Computed values

compound, symmetry, case, theory, remark, result
rhombohedral lanthanum oxyfluoride, -, positive charge carriers (holes), HSE06 + spin-orbit coupling, -, thermopower S with 1e+18 carriers/cm³ at 300 K 696 uV/K; thermopower S with 1e+19 carriers/cm³ at 300 K 497 uV/K; thermopower S with 1e+20 carriers/cm³ at 300 K 299 uV/K; thermopower S with 1e+21 carriers/cm³ at 300 K 107 uV/K
Mg2Ga2Se2S3, P-3m1, electrons, r2SCAN + spin-orbit coupling, -, thermopower S with 1e+18 carriers/cm³ at 300 K -296 uV/K; thermopower S with 1e+19 carriers/cm³ at 300 K -126 uV/K; thermopower S with 1e+20 carriers/cm³ at 300 K -67 uV/K
orthorhombic Ca2GeSe3, Immm, positive charge carriers (holes), HSE06 + spin-orbit coupling, -, thermopower S with 1e+18 carriers/cm³ at 300 K 635 uV/K; thermopower S with 1e+19 carriers/cm³ at 300 K 438 uV/K; thermopower S with 1e+20 carriers/cm³ at 300 K 246 uV/K; thermopower S with 1e+21 carriers/cm³ at 300 K 65 uV/K
triclinic InSe3, P1, electron carriers, HSE06 + spin-orbit coupling, -, thermopower S with 1e+18 carriers/cm³ at 300 K -372 uV/K; thermopower S with 1e+19 carriers/cm³ at 300 K -198 uV/K; thermopower S with 1e+20 carriers/cm³ at 300 K -81 uV/K; thermopower S with 1e+21 carriers/cm³ at 300 K -17 uV/K
orthorhombic ZrScCuSe4, Imma, electron carriers, HSE06 + spin-orbit coupling, -, thermopower S with 1e+18 carriers/cm³ at 300 K -304 uV/K; thermopower S with 1e+19 carriers/cm³ at 300 K -130 uV/K; thermopower S with 1e+20 carriers/cm³ at 300 K -47 uV/K
Bi3ScO6, R-3, holes, HSE06 + spin-orbit coupling, -, thermopower S with 1e+18 carriers/cm³ at 300 K 654 uV/K; thermopower S with 1e+19 carriers/cm³ at 300 K 456 uV/K; thermopower S with 1e+20 carriers/cm³ at 300 K 262 uV/K; thermopower S with 1e+21 carriers/cm³ at 300 K 90 uV/K
β-tellurium dioxide, -, positive charge carriers (holes), r2SCAN + spin-orbit coupling, -, thermopower S with 1e+18 carriers/cm³ at 300 K 514 uV/K; thermopower S with 1e+19 carriers/cm³ at 300 K 317 uV/K; thermopower S with 1e+20 carriers/cm³ at 300 K 138 uV/K; thermopower S with 1e+21 carriers/cm³ at 300 K 35 uV/K
rhombohedral Sn3Bi2Te2S4, R-3m, electron carriers, HSE06 + spin-orbit coupling, -, thermopower S with 1e+18 carriers/cm³ at 300 K -162 uV/K; thermopower S with 1e+19 carriers/cm³ at 300 K -104 uV/K; thermopower S with 1e+20 carriers/cm³ at 300 K -36 uV/K
rhombohedral GaMg2BiO6, R3, electron carriers, r2SCAN + spin-orbit coupling, -, thermopower S with 1e+18 carriers/cm³ at 300 K -368 uV/K; thermopower S with 1e+19 carriers/cm³ at 300 K -181 uV/K; thermopower S with 1e+20 carriers/cm³ at 300 K -55 uV/K
tetragonal lithium nitride hydride, I41/a, electron carriers, r2SCAN + spin-orbit coupling, -, thermopower S with 1e+18 carriers/cm³ at 300 K -408 uV/K; thermopower S with 1e+19 carriers/cm³ at 300 K -217 uV/K; thermopower S with 1e+20 carriers/cm³ at 300 K -72 uV/K; thermopower S with 1e+21 carriers/cm³ at 300 K -79 uV/K
triclinic C6H6CdINO3, P-1, positive charge carriers (holes), r2SCAN + spin-orbit coupling, "The holes are so heavy that they may hop rather than move in bands, which the calculation assumes", thermopower S with 1e+18 carriers/cm³ at 300 K 723 uV/K; thermopower S with 1e+19 carriers/cm³ at 300 K 525 uV/K; thermopower S with 1e+20 carriers/cm³ at 300 K 325 uV/K; thermopower S with 1e+21 carriers/cm³ at 300 K 111 uV/K
As2Se2S, R3m, electrons, r2SCAN + spin-orbit coupling, "The undoped crystal's own electrons and holes change the coefficient by 10 μV/K or more up to 10¹⁹ per cm³ at 900 K, and the second set's often at heavier doping and lower temperature too. Those values hang on the gap, and on giving electrons and holes the same relaxation time. r2SCAN usually makes a gap too narrow. HSE06 gives these bands a gap of 0.97 eV", thermopower S with 1e+18 carriers/cm³ at 300 K -431 uV/K; thermopower S with 1e+19 carriers/cm³ at 300 K -253 uV/K; thermopower S with 1e+20 carriers/cm³ at 300 K -116 uV/K; thermopower S with 1e+21 carriers/cm³ at 300 K -64 uV/K
monoclinic Sr5As2P6, C2/m, positive charge carriers (holes), HSE06 + spin-orbit coupling, -, thermopower S with 1e+18 carriers/cm³ at 300 K 538 uV/K; thermopower S with 1e+19 carriers/cm³ at 300 K 342 uV/K; thermopower S with 1e+20 carriers/cm³ at 300 K 162 uV/K; thermopower S with 1e+21 carriers/cm³ at 300 K 67 uV/K
monoclinic ZnAg2SiO4, Pc, electron carriers, r2SCAN + spin-orbit coupling, "The undoped crystal's own electrons and holes change the coefficient by 10 μV/K or more up to 10¹⁸ per cm³ at 900 K, and the second set's often at heavier doping and lower temperature too. Those values hang on the gap, and on giving electrons and holes the same relaxation time. r2SCAN usually makes a gap too narrow. HSE06 gives these bands a gap of 2.18 eV", thermopower S with 1e+18 carriers/cm³ at 300 K -359 uV/K; thermopower S with 1e+19 carriers/cm³ at 300 K -173 uV/K; thermopower S with 1e+20 carriers/cm³ at 300 K -50 uV/K
triclinic Na5H7Se4O18, P-1, electron carriers, HSE06 + spin-orbit coupling, -, thermopower S with 1e+18 carriers/cm³ at 300 K -420 uV/K; thermopower S with 1e+19 carriers/cm³ at 300 K -228 uV/K; thermopower S with 1e+20 carriers/cm³ at 300 K -77 uV/K
Ca3HfZr2N6, C2/m, holes, r2SCAN + spin-orbit coupling, "The undoped crystal's own electrons and holes change the coefficient by 10 μV/K or more up to 10¹⁸ per cm³ at 900 K, and the second set's often at heavier doping and lower temperature too. Those values hang on the gap, and on giving electrons and holes the same relaxation time. r2SCAN usually makes a gap too narrow. HSE06 gives these bands a gap of 1.38 eV", thermopower S with 1e+18 carriers/cm³ at 300 K 450 uV/K; thermopower S with 1e+19 carriers/cm³ at 300 K 262 uV/K; thermopower S with 1e+20 carriers/cm³ at 300 K 112 uV/K; thermopower S with 1e+21 carriers/cm³ at 300 K 38 uV/K
MoO3-II, P21/m, holes, r2SCAN + spin-orbit coupling, -, thermopower S with 1e+18 carriers/cm³ at 300 K 684 uV/K; thermopower S with 1e+19 carriers/cm³ at 300 K 485 uV/K; thermopower S with 1e+20 carriers/cm³ at 300 K 287 uV/K; thermopower S with 1e+21 carriers/cm³ at 300 K 97 uV/K
hexagonal SnAuLa3S7, P63, electron carriers, HSE06 + spin-orbit coupling, -, thermopower S with 1e+18 carriers/cm³ at 300 K -536 uV/K; thermopower S with 1e+19 carriers/cm³ at 300 K -339 uV/K; thermopower S with 1e+20 carriers/cm³ at 300 K -160 uV/K; thermopower S with 1e+21 carriers/cm³ at 300 K -51 uV/K
1T-PtS2, P-3m1, holes, HSE06 + spin-orbit coupling, -, thermopower S with 1e+18 carriers/cm³ at 300 K 592 uV/K; thermopower S with 1e+19 carriers/cm³ at 300 K 395 uV/K; thermopower S with 1e+20 carriers/cm³ at 300 K 208 uV/K; thermopower S with 1e+21 carriers/cm³ at 300 K 55 uV/K
monoclinic In3BiS4, Cc, positive charge carriers (holes), HSE06 + spin-orbit coupling, -, thermopower S with 1e+18 carriers/cm³ at 300 K 541 uV/K; thermopower S with 1e+19 carriers/cm³ at 300 K 347 uV/K; thermopower S with 1e+20 carriers/cm³ at 300 K 181 uV/K; thermopower S with 1e+21 carriers/cm³ at 300 K 65 uV/K
cubic thorium hexaboride, Pm-3m, electron carriers, r2SCAN + spin-orbit coupling, "The undoped crystal's own electrons and holes change the coefficient by 10 μV/K or more up to 10²¹ per cm³ at 300 K, up to 10²¹ at 600 K and up to 10²¹ at 900 K, and the second set's often at heavier doping and lower temperature too. Those values hang on the overlap, and on giving electrons and holes the same relaxation time. r2SCAN can close a real gap", thermopower S with 1e+18 carriers/cm³ at 300 K -1 uV/K; thermopower S with 1e+19 carriers/cm³ at 300 K -1 uV/K; thermopower S with 1e+20 carriers/cm³ at 300 K -1 uV/K; thermopower S with 1e+21 carriers/cm³ at 300 K -1 uV/K
rhombohedral Ga4CdAs4S, R3m, electron carriers, HSE06 + spin-orbit coupling, -, thermopower S with 1e+18 carriers/cm³ at 300 K -171 uV/K; thermopower S with 1e+19 carriers/cm³ at 300 K -52 uV/K
orthorhombic Nb2Cs5S4Cl9, Immm, positive charge carriers (holes), HSE06 + spin-orbit coupling, -, thermopower S with 1e+18 carriers/cm³ at 300 K 664 uV/K; thermopower S with 1e+19 carriers/cm³ at 300 K 465 uV/K; thermopower S with 1e+20 carriers/cm³ at 300 K 264 uV/K; thermopower S with 1e+21 carriers/cm³ at 300 K 45 uV/K
tetragonal SrBaOTe, P4/nmm, electron carriers, r2SCAN + spin-orbit coupling, -, thermopower S with 1e+18 carriers/cm³ at 300 K -389 uV/K; thermopower S with 1e+19 carriers/cm³ at 300 K -200 uV/K; thermopower S with 1e+20 carriers/cm³ at 300 K -64 uV/K
tetragonal Hf2ON2, I4/mmm, electron carriers, HSE06 + spin-orbit coupling, -, thermopower S with 1e+18 carriers/cm³ at 300 K -491 uV/K; thermopower S with 1e+19 carriers/cm³ at 300 K -295 uV/K; thermopower S with 1e+20 carriers/cm³ at 300 K -110 uV/K
monoclinic PdMgY2O6, P21/c, electron carriers, HSE06 + spin-orbit coupling, -, thermopower S with 1e+18 carriers/cm³ at 300 K -679 uV/K; thermopower S with 1e+19 carriers/cm³ at 300 K -481 uV/K; thermopower S with 1e+20 carriers/cm³ at 300 K -286 uV/K; thermopower S with 1e+21 carriers/cm³ at 300 K -114 uV/K
trigonal Ag2CaTe2, P-3m1, positive charge carriers (holes), HSE06 + spin-orbit coupling, -, thermopower S with 1e+18 carriers/cm³ at 300 K 358 uV/K; thermopower S with 1e+19 carriers/cm³ at 300 K 186 uV/K; thermopower S with 1e+20 carriers/cm³ at 300 K 109 uV/K; thermopower S with 1e+21 carriers/cm³ at 300 K 29 uV/K
monoclinic strontium selenite, P21/m, electron carriers, HSE06 + spin-orbit coupling, -, thermopower S with 1e+18 carriers/cm³ at 300 K -615 uV/K; thermopower S with 1e+19 carriers/cm³ at 300 K -417 uV/K; thermopower S with 1e+20 carriers/cm³ at 300 K -230 uV/K; thermopower S with 1e+21 carriers/cm³ at 300 K -87 uV/K
Sb2O3, Pccn, electrons, HSE06 + spin-orbit coupling, -, thermopower S with 1e+18 carriers/cm³ at 300 K -431 uV/K; thermopower S with 1e+19 carriers/cm³ at 300 K -245 uV/K; thermopower S with 1e+20 carriers/cm³ at 300 K -106 uV/K; thermopower S with 1e+21 carriers/cm³ at 300 K -28 uV/K
monoclinic AuAgTe4, P2/c, electron carriers, HSE06 + spin-orbit coupling, -, thermopower S with 1e+18 carriers/cm³ at 300 K -69 uV/K; thermopower S with 1e+19 carriers/cm³ at 300 K -143 uV/K; thermopower S with 1e+20 carriers/cm³ at 300 K -69 uV/K; thermopower S with 1e+21 carriers/cm³ at 300 K -37 uV/K
Cs2PSe5, P-1, holes, r2SCAN + spin-orbit coupling, -, thermopower S with 1e+18 carriers/cm³ at 300 K 623 uV/K; thermopower S with 1e+19 carriers/cm³ at 300 K 424 uV/K; thermopower S with 1e+20 carriers/cm³ at 300 K 227 uV/K; thermopower S with 1e+21 carriers/cm³ at 300 K 47 uV/K
BaAuSeF, Cmme, electrons, HSE06 + spin-orbit coupling, -, thermopower S with 1e+18 carriers/cm³ at 300 K -440 uV/K; thermopower S with 1e+19 carriers/cm³ at 300 K -247 uV/K; thermopower S with 1e+20 carriers/cm³ at 300 K -98 uV/K; thermopower S with 1e+21 carriers/cm³ at 300 K -30 uV/K